| compound | space group | case | functional | remark | result |
|---|---|---|---|---|---|
| Nb₆AlSb | #210 | 2/2 SL | r²SCAN | - | density of states within about 0.4 eV of the Fermi level 1.107 states/eV per atom |
| ordered Ta₀.₅Nb₀.₅Pd₃ | #25 | 1/1 SL | MACE-MPA-0 (machine-learned potential) | - | formation energy -0.45 eV per atom |
| MoPdPt | #65 | 1/1 SL | HSE | - | calculated band gap 0.00 eV |
| ordered AgInSe₀.₅S₀.₅Te | #160 | 1/1 SL | MACE-MPA-0 (machine-learned potential) | - | elastic constant C44 9.43 GPa; Poisson's ratio (Hill average) 0.405; longitudinal speed of sound in a polycrystal 3.126 km/s; transverse speed of sound in a polycrystal 1.250 km/s; elastic Debye temperature 133.7 K |
| ordered Hf₂CTe₀.₅Se₀.₅ | #160 | 1/1 SL | MACE-MPA-0 (machine-learned potential) | - | volume 16.6 Å³ per atom |
| ScGaNb2O8 | P-1 | 2 + 2 superlattice | LAK | doubtful | hole mass (harmonic mean over directions) 3.076 m_e |
| Pt₂Al | #139 | - | PET-OMat-S (machine-learned potential) | - | volume 14.9 Å³ per atom |
| Ba₄Pt₂AuZn | #187 | - | PET-OMat-S (machine-learned potential) | - | volume 40.3 Å³ per atom |